crystal  symmetry  case  method  remark  result
elementary step cyclo[C(CH$_2$)CHCHCHCH]* → cyclo[C(CH)CHCHCHCH]* + H* on the Hf/N-terminated HfN(100) surface  -  -  optB88-vdW//rev-vdW-DF2  not checked against measurements  energy of reaction with all species adsorbed separately 0.77 eV
gas-phase ligand exchange Ti(N(CH3)2)3Cp + AlCl3 → Ti(N(CH3)2)3Cl + AlCpCl2  -  -  ωB97M-V//ωB97X-D3(BJ)  not checked against measurements; a lower saddle may exist; a far lower saddle may exist  Δ‡H at 298 K (singlet PES, referenced to separated reactants) 4.3 kJ mol⁻¹
(2×1)-reconstructed Si(100) surface with each dimer atom capped by one Cl  -  F atom (in F2S, which has no bond to the surface; bonded to S; one of 2 alike) of reacted SF4 (split into F2S (with no bond to the surface) and 2 × F (on Si)), 0.85 nm⁻² coverage  r2SCAN ΔSCF on r2SCAN+rVV10 geometries  its lab check passed, but had no case like this; other products may be lower; less sure, as electrons probably drifted into a level that the hole pulls down  F 1s binding energy (referenced to the vacuum level of the adsorbate-free surface, calibrated to one measured line) 692.00 eV
zincite (zinc monoxide)  -  $\mathrm{Pb_{Zn}}$, minimum-energy configuration at every charge state  DD-r2SCAN  not checked against measurements  trap level E$_t$ − E$_v$ (0/+1) 1.88 eV; pressure coefficient of the (+1/0) charge transition level with respect to the valence band edge -1 meV/GPa; pressure coefficient of the (+1/0) transition level relative to the conduction band, as depth below the CBM 16 meV/GPa
wurtzite ZnS with Cd on 4.17% of the cation sites  -  stress-free, one quasi-random Zn46Cd2S48 cell  r2SCAN+rVV10  not checked against measurements  a-axis lattice parameter 3.805 Å; lattice parameter c 6.247 Å
sphalerite (zinc monosulfide)  -  $\mathrm{Re_{Zn}}$  HSE06  -  closest rhenium–sulfur distance, charge state 0 2.42 Å; Re displacement from the ideal lattice site, charge state 0 0.02 Å; closest rhenium–sulfur distance, charge state -1 2.38 Å; Re displacement from the ideal lattice site, charge state -1 0.09 Å
cubic boron monoarsenide  -  $\mathrm{Mo_{B}}$, zero net charge, N↑ − N↓ = 1  r2SCAN  rough, as its electronic state depends on the k-points  off-center displacement of Mo 0.01 Å
hexagonal La2O3  P-3m1  N on O's site next to Si on La's site, in its lowest form at each charge  DD-r2SCAN  not checked against measurements  defect relaxation volume for q = 0 -3.1 Å3; strain derivative of the formation energy in charge state 0 under tensile biaxial strain in the (001) plane 239 meV/%; strain derivative of the defect formation energy for uniaxial stress along [100] (tensile strain positive), charge state 0, minimum over defect orientations 41 meV/%; strain derivative of the defect formation energy for uniaxial stress along [100] (tensile strain positive), charge state 0, maximum over defect orientations 49 meV/%
an extra F atom in amorphous TaC  -  in one cell, at the highest saddle of the easiest endless path, with nearby atoms Ta 2.13, Ta 2.16, C 2.27, Ta 2.27, C 2.32, Ta 2.34, Ta 2.67 Å away, without zero-point energy  r2SCAN  not checked against measurements; a site's energy may be too low, if the glass itself settled; a most stable site has a host atom moved to another place, and a lower one may have been missed; for H in metallic glasses such barriers are mostly above the measured ones; a learned potential made the glass  diffusivity activation energy (E$_a$) 2.88 eV
m-hafnium(IV) oxide  -  $\mathrm{S_{O}}$-$\mathrm{V_{O}}$ associate, charge +1, spin 1/2, on the O site with 3 Hf at a mean 2.08 Å and the O site with 3 Hf at a mean 2.08 Å, about C1 symmetry, nucleus: Hf with 5 O at 2.07 to 2.16 Å and 1 S at 2.37 Å, 3.56 Å from the atom with the most spin  r2SCAN on HSE06 geometries  hardly checked against measurements for such a metal; the orbital term is left out, and may be large; the isotropic part lacks core polarization  ¹⁷⁷Hf isotropic hyperfine parameter a$_{iso}$ 7.30 MHz; dipolar ¹⁷⁷Hf hyperfine coupling constant T (A∥ = a$_{iso}$ + 2T) 4.57 MHz
P on Si's site with added H near the interface of HfO2/SiO2 on Si(001)  -  2.1 Å into the silicon from its upper (001) interface with SiO$_2$ (interface 1)  r2SCAN  one site in one model; includes a wider rearrangement of the stack; not checked against measurements  H binding energy at fixed charge state q = +1 (free-atom reference, positive = bound) 0.88 eV; H binding energy at fixed charge state q = 0 (free-atom reference, positive = bound) 3.07 eV; binding energy referenced to a single H atom in vacuum (p-type limit with E$_F$ at the Si VBM, positive for exothermic binding) 2.64 eV; E$_{bind}$ (isolated H atom reference, E$_F$ = E$_V$ + E$_g$/2 of Si, > 0 if bound) 3.02 eV; E$_{bind}$ (isolated H atom reference, E$_F$ = E$_{CBM}$(Si), > 0 if bound) 3.07 eV
fluorinated ($\bar{1}$11) facet of m-ZrO$_2$ carrying 18.0 F per square nanometre  -  reaction Zr(C2H5)3* + F* → Zr vacancy + ZrF(C2H5)3(g) at a top Zr atom (originally bonded to 6 F; already out on the surface, 6.4 Å from its lattice site), reconstructed surface, 1.33 nm² cell  RPBE//r2SCAN+rVV10  not checked against measurements; the last uptake includes an O atom's return to its site; the surface has many rebuilt forms, and lower ones may exist; the surface is metastable, as it has a lower form  E$_{des}$(etch product) 0.38 eV